{"compound": "K₃Cu₃As₂", "space_group": "R-3m, #166", "system": "-1.5% biaxial strain in the (0001) plane", "method": "PBE", "hole effective mass (harmonic mean over directions) [m0]": 0.872, "ΔE vs. the undeformed cell [meV/atom]": 1.675, "half-trace of the in-plane stress tensor (compression negative) [GPa]": -0.645}